Simulation summary

Calculations on a Ga atom (bonded to 4 O; 3.55 Å from the defect) at an O vacancy holding one H (charge +1; as H on metal; the missing O was bonded to 3 In and 1 Zn; nearest metals Zn at 2.0 Å, In at 2.0 Å, In at 2.7 Å, In at 3.1 Å and Ga at 3.3 Å) in a-InGaZnO4 (cooling rate 3 K/ps) with HSE06 on r2SCAN geometries (remark: such values missed their lab check; a learned potential made the glass) yield a quadrupole coupling C_Q of ⁷¹Ga of -11.6 MHz. Calculations on a Ga atom (bonded to 4 O at 1.82 to 1.90 Å) in non-crystalline Ga2O3 (defect-free quenched configuration #2) with r2SCAN (remark: such values missed their lab check; a learned potential made the glass; the sign means little, as η is near 1) yield a quadrupole coupling C_Q of ⁷¹Ga of -8.7 MHz and a field-gradient asymmetry η of 0.91. With r2SCAN, we obtain for a Ga atom (bonded to 4 O; 3.90 Å from the defect) at interstitial H (charge +1; as a hydroxyl; nearest metals Zn at 2.5 Å, Zn at 2.5 Å, Zn at 2.5 Å, Zn at 2.9 Å and Ga at 2.9 Å) in amorphous Ga-Zn-O with Ga:Zn = 1:2 (remark: such values missed their lab check; a learned potential made the glass; the sign means little, as η is near 1) a quadrupole coupling C_Q of ⁷¹Ga of 15.9 MHz and a field-gradient asymmetry η of 1. Calculations on a Ga atom (bonded to 4 O; 2.27 Å from the defect) at interstitial H (charge -1; as a hydroxyl; nearest metals Zn at 2.3 Å, Ga at 2.3 Å, Ga at 2.5 Å, Ga at 3.2 Å and Zn at 3.3 Å) in amorphous Ga-Zn-O with Ga:Zn = 1:1 with LAK on r2SCAN geometries (remark: such values missed their lab check; a learned potential made the glass; it may ionize in a larger cell; metals trap two of the electrons, and in HSE06 such forms are almost never as stable as charge +1; includes a lasting rearrangement of the glass) yield a quadrupole coupling C_Q of ⁷¹Ga of 13.1 MHz. With r2SCAN, we obtain for a Ga atom (bonded to 5 O; 2.41 Å from the defect) at interstitial H (charge -1; as a hydroxyl; nearest metals Ga at 2.4 Å, Ga at 2.7 Å, In at 2.7 Å, Ga at 2.8 Å and Ga at 3.1 Å) in amorphous oxide with a metal composition of In:Ga:Zn = 2:1:1 (remark: such values missed their lab check; a learned potential made the glass; the structure isn't a minimum in HSE06; it may ionize in a larger cell; metals trap two of the electrons, and in HSE06 such forms are almost never as stable as charge +1) a quadrupole coupling C_Q of ⁷¹Ga of -6.3 MHz and a field-gradient asymmetry η of 0.28. Calculations on a Ga atom (bonded to 4 O; 3.26 Å from the defect) at interstitial H (charge -1; as H on metal; nearest metals Zn at 1.7 Å, In at 1.9 Å, Zn at 3.2 Å, Ga at 3.3 Å and Ga at 3.3 Å) in amorphous oxide with a metal composition of In:Ga:Zn = 1:1:2 with LAK on r2SCAN geometries (remark: such values missed their lab check; a learned potential made the glass; usually not the lowest form at this charge; the sign means little, as η is near 1) yield a quadrupole coupling C_Q of ⁷¹Ga of 14.0 MHz. With r2SCAN, we obtain for a Ga atom (bonded to 5 O; to 4 O without the defect; 3.51 Å from the defect) at interstitial H (charge -1; as a hydroxyl; nearest metals In at 2.5 Å, In at 2.6 Å, In at 2.6 Å, In at 2.7 Å and Zn at 3.4 Å) in amorphous oxide with a metal composition of In:Ga:Zn = 5:1:3 (remark: such values missed their lab check; a learned potential made the glass; it may ionize in a larger cell; metals trap two of the electrons, and in HSE06 such forms are almost never as stable as charge +1; includes a lasting rearrangement of the glass) a quadrupole coupling C_Q of ⁷¹Ga of -7.9 MHz and a field-gradient asymmetry η of 0.76. With r2SCAN with semicore states, we obtain for a Ga atom (bonded to 4 O at 1.84 to 1.94 Å) in amorphous In-Ga-Zn oxide (In:Ga:Zn = 1:3:2) (defect-free, quenched sample 1) (remark: such values missed their lab check; a learned potential made the glass) a quadrupole coupling C_Q of ⁷¹Ga of 18.1 MHz. With r2SCAN, we obtain for a Ga atom (bonded to 4 O; 3.81 Å from the defect) at interstitial H (charge -1; as a hydroxyl; nearest metals Ga at 2.6 Å, Ga at 2.6 Å, In at 2.8 Å, Ga at 3.1 Å and Ga at 3.1 Å) in amorphous In-Ga oxide (In:Ga = 1:5) (remark: such values missed their lab check; a learned potential made the glass; metals trap two of the electrons, and in HSE06 such forms are almost never as stable as charge +1) a quadrupole coupling C_Q of ⁷¹Ga of -19.9 MHz and a field-gradient asymmetry η of 0.53. Calculations on a Ga atom (bonded to 4 O; 2.44 Å from the defect) at interstitial H (charge +1; as a hydroxyl; nearest metals Ga at 2.4 Å, In at 2.5 Å, Ga at 2.6 Å, In at 2.7 Å and Ga at 2.8 Å) in amorphous In-Ga-O with In:Ga = 1:2 with LAK on r2SCAN geometries (remark: such values missed their lab check; a learned potential made the glass) yield a quadrupole coupling C_Q of ⁷¹Ga of -7.9 MHz. With LAK on r2SCAN geometries, we obtain for a Ga atom (bonded to 4 O; to 5 O without the defect; 2.41 Å from the defect) at an O vacancy (charge 0; the missing O was bonded to 2 In and 2 Ga; nearest metals In at 2.1 Å, In at 2.1 Å, Ga at 2.1 Å, Ga at 2.4 Å and In at 3.5 Å) in amorphous oxide with a metal composition of In:Ga:Zn = 3:2:1 (remark: such values missed their lab check; a learned potential made the glass) a quadrupole coupling C_Q of ⁷¹Ga of 27.8 MHz. With r2SCAN with semicore states, we obtain for a Ga atom (bonded to 5 O at 1.86 to 2.28 Å) in amorphous oxide with a metal composition of In:Ga:Zn = 2:2:1 (defect-free quenched configuration #4) (remark: such values missed their lab check; a learned potential made the glass) a quadrupole coupling C_Q of ⁷¹Ga of 15.7 MHz. With HSE06 on r2SCAN geometries, we obtain for a Ga atom (bonded to 4 O at 1.81 to 1.88 Å) (the lower in coupling of 2 such) in amorphous In-Ga-O with In:Ga = 2:1 (defect-free quenched configuration #2) (remark: such values missed their lab check; a learned potential made the glass) a quadrupole coupling C_Q of ⁷¹Ga of 14.4 MHz. With r2SCAN, we obtain for a Ga atom (bonded to 4 O at 1.83 to 1.87 Å) in amorphous Ga-Zn oxide (Ga:Zn = 2:1) (defect-free, quenched sample 1) (remark: such values missed their lab check; a learned potential made the glass) a quadrupole coupling C_Q of ⁷¹Ga of -15.6 MHz and a field-gradient asymmetry η of 0.12. With r2SCAN, we obtain for a Ga atom (bonded to 6 O; to 5 O without the defect; 3.53 Å from the defect) at interstitial H (charge -1; as a hydroxyl; nearest metals Ga at 2.4 Å, Ga at 2.4 Å, Ga at 2.4 Å, Ga at 2.5 Å and Ga at 2.8 Å) in amorphous oxide with a metal composition of In:Ga:Zn = 1:4:1 (remark: such values missed their lab check; a learned potential made the glass; it may ionize in a larger cell; metals trap two of the electrons, and in HSE06 such forms are almost never as stable as charge +1) a quadrupole coupling C_Q of ⁷¹Ga of -14.8 MHz and a field-gradient asymmetry η of 0.03. With r2SCAN, we obtain for a Ga atom (bonded to 5 O; 3.10 Å from the defect) at an O vacancy (charge 0; the missing O was bonded to 2 Ga and 1 Zn; nearest metals Zn at 1.6 Å, Ga at 1.6 Å, Ga at 1.6 Å, Ga at 3.1 Å and Ga at 3.3 Å) in amorphous In-Ga-Zn oxide (In:Ga:Zn = 1:2:1) (remark: such values missed their lab check; a learned potential made the glass) a quadrupole coupling C_Q of ⁷¹Ga of -11.1 MHz and a field-gradient asymmetry η of 0.20.